Calculated properties

1. reaction Al(CH3)* + H* → Al* + CH4* on Al-terminated θ-CuAl2(001): rev-vdW-DF2 (remark: this method puts whole depositions too far uphill) ΔrE for separately adsorbed species -0.40 eV
2. NH2/NH-terminated amorphous Si3N4 (4.3 NH2/nm², 4.3 NH/nm²), reaction N-H* + Ru(EtCp)2 → N-Ru(EtCp)* + EtCpH (Ru(EtCp)2 = bis(ethylcyclopentadienyl)ruthenium) at a full inhibitor layer of trichloro(propyl)silane (bound by Si(nPr)Cl3 + H* → SiC3H7Cl2* + HCl; 2.6 per nm²), 1.16 nm² cell: r2SCAN+rVV10 (remark: not checked against measurements; its edge-sharing tetrahedra may be unusually reactive; one patch of a glass that a learned potential made; the slab has a lower form) E(adsorbed products) − E(separated reactants) 2.15 eV, reaction energy from the separated reactants to the separated products 2.32 eV
3. bond scission of adsorbed CH2CHCCH that gives CH2CHCC* and H* on molybdenum (321): r2SCAN+rVV10//rev-vdW-DF2 (remark: not checked against measurements) ΔrE for separately adsorbed species -0.19 eV
4. amorphous HfO2 with 6.7×10¹⁴ OH/cm², reaction MoO2Cl2 → MoO2Cl* + Cl* at a full inhibitor layer of butanethiol (bound by BuSH + OH* → C4H9S* + H2O; 3.3 per nm²), less one molecule per cell,, 1.19 nm² cell: r2SCAN+rVV10 (remark: not checked against measurements; in the adsorbed product the ligand only bridges to the surface; one patch of a glass that a learned potential made) E(adsorbed products) − E(separated reactants) -1.30 eV
5. clean Ru(0001), reaction HfCp2Cl2 → C10H9Cl2Hf* + H* (by C-H scission; HfCp2Cl2 = dichlorobis(cyclopentadienyl)hafnium) at a full inhibitor layer of (dimethylamino)trimethylsilane (bound by SiMe3(NMe2) → SiC5H14N* + ½ H2; 1.9 per nm²), 1.57 nm² cell: r2SCAN+rVV10 (remark: not checked against measurements; the inhibitors move aside, over an unknown barrier) E(adsorbed products) − E(separated reactants) -1.10 eV
6. bare W(110), reaction MoO2Cl2 → MoOCl2* + O* at a full inhibitor layer of pyridine (bound by pyridine → C5H4N* + ½ H2; 4.7 per nm²), 1.48 nm² cell: rev-vdW-DF2//r2SCAN+rVV10 (remark: not checked against measurements; the inhibitors move aside, over an unknown barrier) E(adsorbed products) − E(separated reactants) -1.21 eV
7. the reaction CCN* → CN* + C* on Rh(211): rev-vdW-DF2 (remark: not checked against measurements) ΔrE for separately adsorbed species -1.11 eV
8. step with initial state cyclo[CH(O)CHCHCHCH]* and final state CHCHCHCHCHO* on Cu (111): RPBE//rev-vdW-DF2 (remark: not checked against measurements) ΔrE for separately adsorbed species 0.09 eV
9. α-cristobalite SiO2(101) with 4.9 single silanols per nm², reaction O-H* + HfCp(NMe2)3 → O-Hf(NMe2)3* + CpH (first ligand exchange), 1.63 nm² cell: RPBE//r2SCAN+rVV10 (remark: not checked against measurements; other bonds change too) reaction energy from separated reactants to separated products -1.12 eV, E(adsorbed products) − E(separated reactants), before desorption 0.01 eV
10. COOH* → CO* + OH* on Si-terminated tetragonal WSi2(112): r2SCAN+rVV10//rev-vdW-DF2 (remark: not checked against measurements) ΔrE for separately adsorbed species -0.71 eV
11. SiHCl2(ads) → SiHCl(ads) + Cl(ads) on Si-terminated C54-phase TiSi2(111): r2SCAN+rVV10//rev-vdW-DF2 (remark: not checked against measurements) ΔrE for separately adsorbed species -0.09 eV
12. H-terminated Si(100)-(2×1), one H per surface dimer atom, reaction AcOH → OAc* + H* (by O-H scission, opening one of the surface's Si-Si bonds; AcOH = acetic acid), 1.18 nm² cell: rev-vdW-DF2//r2SCAN+rVV10 (remark: not checked against measurements) E(adsorbed products) − E(separated reactants) -0.71 eV
13. reaction Ir(EtCp)(chd)* + O* → Ir(cyclo[C(CHCH3)CHCHCHCH])(chd)* + OH* on Ir(111), chd: 1,3-cyclohexadiene: rev-vdW-DF2 (remark: this method puts whole depositions too far uphill) ΔrE for separately adsorbed species -2.73 eV